Calculated properties

## Na2LiWO3H3 (R3, #146)
HSE06 results
calculated bandgap: 4.7 eV

## B3 magnesium sulphide
HSE06 results
calculated bandgap: 4.5 eV